Calculated properties

compound	system	method	remark	result
amorphous HfO₂ surface with an OH density of 6.7 nm⁻²	reaction OctPO3H2* → OctPO3H2 at a full inhibitor layer of octylphosphonic acid (bound by OctPO3H2 + OH* → PC8H17O3* + H* + H2O; 5.0 per nm²), supercell area of 1.19 nm²	ωB97M-V//r²SCAN+rVV10	r2SCAN+rVV10 missed its lab check on layers' densities and losses; one patch of a glass that a learned potential made	ΔE_rxn to the separated products 2.71 eV
TiN(100) (clean surface)	reaction RuCpEt(CO)2 → Ru(C5H5)Et(CO)* + CO* (RuCpEt(CO)2 = dicarbonyl(cyclopentadienyl)(ethyl)ruthenium) at a full inhibitor layer of acetic acid (bound by AcOH → C2H3O2* + ½ H2; 5.6 per nm²), supercell area of 1.78 nm²	rev-vdW-DF2//r²SCAN+rVV10	not checked against measurements; a product has no bond to the surface, and might desorb; its electronic state is in doubt	E(adsorbed products) − E(separated reactants) 1.78 eV
(101) face of α-cristobalite (SiO₂) bearing 4.9 single silanol groups per square nanometer	reaction O-H* + Ru(PhEt)(Et-chd) → O-Ru(Et-chd)(PhEt·H)* (Ru(PhEt)(Et-chd) = (1-ethyl-1,4-cyclohexadiene)(ethylbenzene)ruthenium), supercell area of 1.63 nm²	ωB97M-V//r²SCAN+rVV10	not checked against measurements	reaction energy from the separated reactants to the adsorbed products, with the surface annealed -0.38 eV
bare Ru(101̄0) slab	reaction Ru(EtCp)2 → C14H17Ru* + H* (by C-H scission; Ru(EtCp)2 = bis(ethylcyclopentadienyl)ruthenium), supercell area of 0.92 nm²	optB88-vdW//r²SCAN+rVV10	not checked against measurements; its electronic state is in doubt; r2SCAN+rVV10's magnetism here may be an artefact	E(adsorbed products) − E(separated reactants) -3.75 eV
bare W(110) slab	reaction HfCp(OMe)3 → C8H13HfO3* + H* (by C-H scission; HfCp(OMe)3 = (cyclopentadienyl)trimethoxohafnium) at a full inhibitor layer of aniline (bound by aniline → C6H6N* + ½ H2; 2.7 per nm²), less one molecule per cell,, supercell area of 1.48 nm²	optB88-vdW//r²SCAN+rVV10	not checked against measurements; other bonds change too	E(adsorbed products) − E(separated reactants) -2.79 eV